TASK on r2SCAN geometries run on ZnO (P63mc) with B on 1.39% of the Zn sites (5.9×10²⁰ cm⁻³), periodic array of neutral dopants, at the undoped r2SCAN lattice, no spin-orbit coupling (remark: not checked against measurements) finished: E_F − E_C (rigid-band approximation, undoped host at the same electron concentration) = 0.789 eV, density of states at E_F with the host bands unperturbed and E_F shifted to give the same electron concentration = 1.4e+21 per eV per cm³
LAK on r2SCAN geometries run on InAlP2 (P-4m2) with Si on 6.25% of the In sites (6.8×10²⁰ cm⁻³), ordered alloy, periodic array of neutral dopants, at the undoped r2SCAN lattice, no spin-orbit coupling (remark: not checked against measurements; the sampled k-points may miss some valleys) finished: Fermi energy E_F above the conduction-band minimum (CBM) = 0.206 eV
DFT (r2SCAN) run on In2O3 (Ia-3) at a substitutional I doping level of 1.9×10²¹/cm³ (4.17% of O positions), neutral dopants arranged periodically, fixed undoped r2SCAN cell, without spin-orbit interaction (remark: not checked against measurements) finished: electron Fermi energy (E_F − E_c) with the donors replaced by host atoms and their electrons compensated by jellium = 1.702 eV
HSE06 on r2SCAN geometries run on F-43m ZnTe containing 5.6×10²⁰ cm⁻³ of Br_Te defects (3.12% of Te sites), periodically arranged neutral impurities, cell dimensions from r2SCAN+rVV10 for the undoped crystal, no spin-orbit interaction (remark: not checked against measurements; the Fermi level is uncertain; the sampled k-points may miss some valleys) finished: Fermi energy E_F above the conduction-band minimum (CBM) = 0.777 eV
HSE06 on r2SCAN geometries run on BN in the cubic F-43m structure with 6.25% of the B atoms replaced by Si (5.3×10²¹ cm⁻³), neutral dopants arranged periodically, fixed undoped r2SCAN cell, without spin-orbit interaction (remark: not checked against measurements; the Fermi level is uncertain) finished: Fermi energy E_F above the conduction-band minimum (CBM) = 1.260 eV
LAK on r2SCAN geometries run on MgZnO2 in space group Pmc2₁ doped to 2.6×10²¹ cm⁻³ with Ga on the Mg sublattice (12.5% of sites), periodically doped ordered alloy, neutral impurities, r2SCAN cell parameters from before doping, excluding SOC (remark: not checked against measurements) finished: E_F − E_C (rigid-band approximation, undoped host at the same electron concentration) = 1.553 eV, density of states at E_F with the host bands unperturbed and E_F shifted to give the same electron concentration = 3.4e+21 per eV per cm³
HSE06 on r2SCAN+rVV10 geometries run on HfS2 (P-3m1) with 2.08% of the S sites occupied by Cl (6.2×10²⁰ cm⁻³), bulk layered compound, periodic impurities in the neutral charge state, lattice vectors from r2SCAN+rVV10 before doping, SOC off (remark: not checked against measurements) finished: E_F − E_C (rigid-band approximation, undoped host at the same electron concentration) = 0.112 eV, density of states at E_F with the host bands unperturbed and E_F shifted to give the same electron concentration = 9.9e+21 per eV per cm³
DFT (r2SCAN) run on MgZnO2 in space group Pmc2₁ doped to 1.3×10²¹ cm⁻³ with In on the Mg sublattice (6.25% of sites), periodically doped ordered alloy, neutral impurities, r2SCAN cell parameters from before doping, excluding SOC (remark: not checked against measurements) finished: E_F − E_C (rigid-band approximation, undoped host at the same electron concentration) = 1.096 eV, density of states at E_F with the host bands unperturbed and E_F shifted to give the same electron concentration = 2.3e+21 per eV per cm³
TASK on r2SCAN geometries run on CdTe (F-43m) with I on 3.12% of the Te sites (4.5×10²⁰ cm⁻³), periodic array of neutral dopants, at the undoped r2SCAN+rVV10 lattice, no spin-orbit coupling (remark: not checked against measurements; the sampled k-points may miss some valleys) finished: electron Fermi energy (E_F − E_c) with the donors replaced by host atoms and their electrons compensated by jellium = 0.888 eV
TASK on r2SCAN geometries run on substitutionally Ce-doped Zn2SnO4 (P4122) (6.25% of Zn sites, 1.5×10²¹ cm⁻³), neutral dopant in a periodic supercell, site coordinated by 4 O, undoped r2SCAN lattice parameters, site symmetry 2, without SOC (remark: not checked against measurements) finished: E_F − E_C (rigid-band approximation, undoped host at the same electron concentration) = 1.286 eV, density of states at E_F with the host bands unperturbed and E_F shifted to give the same electron concentration = 2.3e+21 per eV per cm³
LAK on r2SCAN geometries run on InGaZnO4:Ti (R3m) at a doping concentration of 4.9×10²⁰ cm⁻³ (4% of Zn replaced), gallium and zinc occupying different crystal layers, neutral dopant superlattice, r2SCAN cell parameters of the undoped host, SOC excluded (remark: not checked against measurements) finished: electron Fermi energy (E_F − E_c) with the donors replaced by host atoms and their electrons compensated by jellium = 1.109 eV
LAK on r2SCAN geometries run on I_Se-doped wurtzite CdSe (P63mc, 1.39% of Se sites, 2.4×10²⁰ cm⁻³), periodically arranged neutral impurities, cell dimensions from r2SCAN+rVV10 for the undoped crystal, no spin-orbit interaction (remark: not checked against measurements) finished: E_F − E_C (rigid-band approximation, undoped host at the same electron concentration) = 0.740 eV, density of states at E_F with the host bands unperturbed and E_F shifted to give the same electron concentration = 6.9e+20 per eV per cm³
LAK on r2SCAN geometries run on BN in the cubic F-43m structure with 6.25% of the N atoms replaced by Se (5.3×10²¹ cm⁻³), neutral dopants arranged periodically, fixed undoped r2SCAN cell, without spin-orbit interaction (remark: not checked against measurements) finished: electron Fermi energy (E_F − E_c) with the donors replaced by host atoms and their electrons compensated by jellium = 1.112 eV